We ran PET-OMAD-S (machine-learned potential) on Ca₄Ag₂BiSbS₈ (C2/m) (remark: doubtful: the cell and its end members may not have kept one structure) and found that its mixing energy relative to Ca₂AgBiS₄ and Ca₂AgSbS₄ in the P2/m structure is 0.555 meV per atom.